crystal & space group & case & theory & remark & result \\
\hline
pentamolybdenum trisilicide (Mo$_{5}$Si$_{3}$) & I4/mcm & off-center N on the Mo site, the 16k Mo site & RPBE + defect scattering theory & not checked against measurements; another form has nearly the same energy & average residual resistivity per at.% over crystal directions, dilute limit 53.9 μΩ cm per at.% \\
dried amorphous SiO$_{2}$ surface with strained, exposed Si and a free OH density of 1.4 nm⁻² & - & C atom (bonded to 3 H and Si; C-Si 1.85 Å) of intact adsorbed SiMe3(NHSiMe3), adsorbed at a surface density of 0.69 × 10¹⁴ per cm² & HSE06 ΔSCF on r2SCAN+rVV10 geometries & its lab check passed, but had no case like this; one small patch, and a learned potential made the glass; the surface is metastable, as it has a lower form & BE(C 1s) relative to E$_{vac}$ of the surface prior to adsorption (single-line experimental calibration) 289.91 eV \\